Computed values

Task: estimate the DFT-LDA result for tetragonal Zn₄FeMn in P4/mmm (ε = +1.6% along [100], all other strain components zero).
Answer: net magnetization 0.9 μ_B/atom

Q: What does r²SCAN+SOC give for rhombohedral Pt₃CoCa₂ in R3̄m (remark: not the ground state)?
A: The net magnetization is 0.3 μ_B/atom.

Q: What does DFT (r2SCAN) give for MnGa2Se4 in I-4 (-2.4% biaxial strain in the (001) plane)?
A: The net magnetization is 0.7 μ_B/atom.

Q: What does HISS give for tetragonal InFeMn₂ in P4/mmm (remark: doubtful: this method may have relaxed the cell to another structure than the given one)?
A: The net magnetization is 2.8 μ_B/atom.

Task: estimate the r²SCAN+rVV10 result for CoNi8 in I4/mmm.
Answer: net magnetization 0.9 μ_B/atom

Task: estimate the rMS-RPBEl result for tetragonal CoLuPO in P4/nmm (+1.5% equibiaxial strain in (001)).
Answer: net magnetization 0.1 μ_B/atom

Task: estimate the DFT (r2SCAN) result for orthorhombic PbNi₅ in Cmmm.
Answer: net magnetization 0.4 μ_B/atom

Q: What does hybrid DFT (HSE06) give for cubic RuCeBa₂O₆ in Fm3̄m?
A: The net magnetization is 0.2 μ_B/atom.

Q: What does hybrid DFT (HSE06) give for monoclinic MnNbTe₄ in P2/m?
A: The net magnetization is 0.7 μ_B/atom.

Task: estimate the DFT (r2SCAN) result for eta-Mn₃N₂ (uniaxial strain ∥ [001]: -0.8%).
Answer: net magnetization 0.0 μ_B/atom

Q: What does AM05 give for tetragonal Sn₃Fe₂Si in I4mm?
A: The net magnetization is 0.4 μ_B/atom.

In experiments on GaNi2Mn (phase not stated), the saturation moment per atom is 1.04 μB (ground-state moment).
Task: estimate the r²SCAN-L result for tetragonal GaNi₂Mn in P4/mmm.
Answer: net magnetization 1.1 μ_B/atom

Q: What does HISS give for tetragonal SnFe₆Si in P4/mmm?
A: The net magnetization is 2.1 μ_B/atom.

Q: What does WC give for tetragonal AlSnMn in P4₂/mmc?
A: The net magnetization is 0.5 μ_B/atom.

Task: estimate the PBEsol+SOC result for corundum V₂O₃ in R3̄c (biaxially strained by -3% in the (101̄0) plane, cell otherwise fixed).
Answer: net magnetization 0.4 μ_B/atom

Q: What does PBEsol+U give for MnTiF6 in Fm-3m (+2% uniaxial strain along [111])?
A: The net magnetization is 0.6 μ_B/atom.

Task: estimate the PBEsol+U result for monoclinic VMgO₂ in C2/m (uniaxial strain ∥ [100]: -1%).
Answer: net magnetization 0.0 μ_B/atom

Q: What does DFT (r2SCAN) give for tetragonal SnMnAg₂Se₄ in I4̄2m (at the lattice parameters of Ag₂CdSnSe₄)?
A: The net magnetization is 0.6 μ_B/atom.

Task: estimate the hybrid DFT (HSE06) result for trigonal Pd₉AlMn₂ in P3̄m1.
Answer: net magnetization 0.9 μ_B/atom

Q: What does DFT-LDA give for CdI2-type VI₂ (uniaxial strain ∥ [11̄00]: +1.5%)?
A: The net magnetization is 1.0 μ_B/atom.

Q: What does AM05+U give for monoclinic NiCu₂SiO₄ in P2/m (uniaxial strain ∥ [001]: +0.8%)?
A: The net magnetization is 0.2 μ_B/atom.

Q: What does DFT (PBEsol) give for tetragonal MnBaGe in P4/nmm (at p = 3 GPa)?
A: The net magnetization is 0.8 μ_B/atom.

Q: What does hybrid DFT (HSE06) give for tetragonal InZnAgMn in P4mm (remark: doubtful: it relaxed to a cell whose proportions differ from the given one's by over 8%)?
A: The net magnetization is 1.0 μ_B/atom.

Q: What does MN12-SX give for trigonal PbFe₂Ba₃O₉ in P3̄m1 (remark: not the ground state)?
A: The net magnetization is 0.5 μ_B/atom.

Task: estimate the v2-sregTM result for orthorhombic IrFe₅ in Cmmm.
Answer: net magnetization 2.3 μ_B/atom

Q: What does DFT (PBEsol) give for cubic Li₇Ni in Fm3̄m (at the lattice parameters of NiAg₇)?
A: The net magnetization is 0.0 μ_B/atom.

Q: What does r²SCAN+SOC give for hexagonal GaFe₃Si₂ in P6/mmm (-1.6% equibiaxial strain in (0001))?
A: The net magnetization is 0.0 μ_B/atom.

Q: What does DFT (PBEsol) give for monoclinic V₂CuTe₄ in C2/m?
A: The net magnetization is 0.5 μ_B/atom.

Task: estimate the r²SCAN+D3(BJ) result for TaV3S4Se4 in P3m1.
Answer: net magnetization 0.3 μ_B/atom

Task: estimate the hybrid DFT (HSE06) result for tetragonal Co₂SrAs₂ in I4/mmm (remark: doubtful: it relaxed to a cell whose proportions differ from the given one's by over 8%).
Answer: net magnetization 0.4 μ_B/atom

Q: What does DFT (r2SCAN) give for orthorhombic MoAg₂BaS₄ in I222 (remark: not the ground state)?
A: The net magnetization is 0.2 μ_B/atom.

Q: What does DFT (r2SCAN) give for orthorhombic IrVO₄ in Cmmm (at the lattice parameters of RuIrO₄)?
A: The net magnetization is 0.1 μ_B/atom.